Calculated properties

With rev-vdW-DF2, we obtain for the band of the antisymmetric C-H stretch of CH3 bonded to Si (6 modes per cell) at the reacting site after the step Si-H* + SiMe3(NMe2) → Si-SiMe3* + HNMe2 on (110) face of silicon with one hydrogen atom chemisorbed on each outermost atom (1.3 nm² per periodic cell) (remark: the product may have lower forms) an average interatomic distance in the bonds that stretch of 1.102 angstrom. With rev-vdW-DF2, we obtain for the band of the symmetric Si-O stretch of OH bonded to Si (mixed with the bend of OH bonded to Si; motion of the slab's own bonds; one mode per cell) on amorphous SiO2 with 2.1 OSiMe3 and 2.1 OH per nm² (1.5 nm² cell) (remark: one small patch, and a learned potential made the glass) an average interatomic distance in the bonds that stretch of 1.630 angstrom.